First-principles data

Within r²SCAN, Ni<sub>2</sub>CoSe<sub>3</sub> (#193) is found to have a net moment of 0.11 μB per atom.
Mn<sub>2</sub>F<sub>5</sub> (#12) was studied in r2SCAN+U, where its density equals 3.28 g/cm³ and its energy above competing phases equals 9 meV/atom. As measured, Mn2F5 (phase not stated) has a density of 3.86 g/cm³ (powder, directly measured, not X-ray).
TlAlF<sub>4</sub> (#127) was studied in r²SCAN, where its net moment equals 0.00 μB per atom.
Lu<sub>3</sub>GaC (#221) was studied in r²SCAN, where its shear modulus equals 84 GPa and its Young's modulus equals 194 GPa.
Within r²SCAN, FeGa2Se4 (P-42m) is found to have a volume of 24.2 Å³ per atom.
Within r²SCAN, Ru2ZrSb (I4/mmm) is found to have a volume of 16.8 Å³ per atom.
Within r²SCAN, Li<sub>3</sub>Co<sub>4</sub>MnO<sub>8</sub> (#2) (remark: the magnetic order is undecided) is found to have a net moment of 0.38 μB per atom.
Ti<sub>3</sub>TaC<sub>4</sub> (#221) was studied in r²SCAN, where its volume equals 10.4 Å³ per atom.